First-principles data

GaO(OH)·H₂O (space group P1), spin-unpolarized by r2SCAN+U → density 3.62 g/cm³ [measured: Ga(OH)3 (söhngeite, Im-3): density = 3.84 g/cm³ (measured specific gravity)]
antifluorite K₂O (space group Fm3̄m) by r²SCAN → density 2.43 g/cm³, energy above competing phases -194 meV/atom, cohesive energy 2.68 eV/atom [measured: density = 2.35 g/cm³ (cubic, 298 K), cohesive energy = 2.7338 eV per atom (0 K)]
Cu₄FeGaRh₄O₁₁ (space group P3m1) by r2SCAN+U → density 6.65 g/cm³, energy above competing phases 29 meV/atom
Ga₆Se (space group Pmna) by r²SCAN → density 4.80 g/cm³, energy above competing phases 53 meV/atom, cohesive energy 2.94 eV/atom
Cu₂Ge₂Te₃ (space group P1) by r2SCAN+rVV10 → density 6.01 g/cm³, energy above competing phases 24 meV/atom, cohesive energy 3.49 eV/atom, states at Fermi level 0.06 per eV per atom
YMoAlC (space group C2/m) by r²SCAN → density 5.73 g/cm³, energy above competing phases 49 meV/atom, cohesive energy 5.66 eV/atom, states at Fermi level 0.45 per eV per atom
Ba₂SrFeN₃ (space group P1̄) by r²SCAN → density 5.08 g/cm³, energy above competing phases 12 meV/atom, cohesive energy 4.31 eV/atom
NbP₂ (space group C2/m) by r²SCAN → density 5.33 g/cm³, energy above competing phases -26 meV/atom, cohesive energy 5.17 eV/atom, states at Fermi level 0.04 per eV per atom [measured: density = 5.392 g/cm³ (X-ray)]